## single Al_Si defect 0.6 Å beneath the Si-terminated (111) surface of C54-TiSi2, indices refer to a cell with a < b < c
rev-vdW-DF2 results
remark: the clean surface is partly reconstructed
height of the aluminum atom over the uppermost atoms of the pristine surface: -0.50 Å
off-site relaxation distance of aluminum: 0.12 Å
d_min(Al–Si): 2.50 Å
d_min(Al–Ti): 2.59 Å
net charge on aluminum (Bader partitioning): 0.33 e
maximum displacement of the host atoms: 0.18 Å

## Al in place of one Si atom 3.0 Å below the Si-terminated NiSi2(111) surface
rev-vdW-DF2 results
height of the aluminum atom over the uppermost atoms of the pristine surface: -3.02 Å
off-site relaxation distance of aluminum: 0.02 Å
d_min(Al–Ni): 2.38 Å
d_min(Al–Si): 2.71 Å
net charge on aluminum (Bader partitioning): 1.95 e
maximum displacement of the host atoms: 0.09 Å